First-principles data

We ran r2SCAN+rVV10 on C$_8$H$_4$F$_4$O (#14) and found that its electrons per atom (filled shells, C 2p) is 2.5, its band centre from the valence band top (filled shells, C 2p) is -4.68 eV, its electrons per atom (filled shells, H 1s) is 0.7, its band centre from the valence band top (filled shells, H 1s) is -5.25 eV, its electrons per atom (filled shells, O 2p) is 4.5 and its band centre from the valence band top (filled shells, O 2p) is -3.10 eV.

We ran DFT (r2SCAN) on La$_2$RuIr$_3$Ge$_4$ (#115) and found that its unscreened plasma energy of free electrons is 3.72 eV, its least unscreened plasma energy over polarisations is 1.72 eV, its lowest plasmon is 16.22 eV, its sunlight absorbed by an opaque piece is 45 %, its daylight through a 10 nm film is 26 % and its width of hyperbolic range is 0.08 eV.

We ran DFT (r2SCAN) on Ni$_{15}$RhZn$_4$ (#123) and found that its resistivity times mean free path along worst axis is 20.0 ×10⁻¹⁶ Ω m² and its spin polarisation of current is 36 %.

We ran r2SCAN+SOC on NaNS$_2$O$_4$F$_2$ (#14) and found that its r2SCAN gap with the coupling is 6.52 eV.

When MgTi$_2$O$_5$ (#36) is calculated with r2SCAN shifted to the HSE06 gap, the refractive index at long wavelengths is 2.11, the electronic permittivity is 4.46, the refractive index at 589 nm is 2.18, the birefringence at long wavelengths is 0.065, the birefringence at 589 nm is 0.068 and the Abbe number is 23. In experiments on MgTi2O5 (Cmcm), the refractive index is 2.19 (at 589 nm, middle principal value).

When Y$_2$Au$_6$Ga (#164) is calculated with DFT (r2SCAN), the volume is 20 Å³/atom.

We ran DFT (r2SCAN) on Mg2Te3O8 (C2/c) and found that its elastic constant (C44) is 29.9 GPa, its elastic constant (C55) is 46.5 GPa, its elastic constant (C66) is 24.1 GPa, its elastic constant (C15) is -2.3 GPa, its elastic constant (C25) is 6.2 GPa and its elastic constant (C35) is -7.7 GPa.

We ran DFT (r2SCAN) on La$_2$NiPdAs$_2$ (#187) and found that its unscreened plasma energy of free electrons is 1.92 eV, its least unscreened plasma energy over polarisations is 0.91 eV, its lowest plasmon is 13.92 eV, its sunlight absorbed by an opaque piece is 55 %, its daylight through a 10 nm film is 29 % and its width of hyperbolic range is 0.15 eV.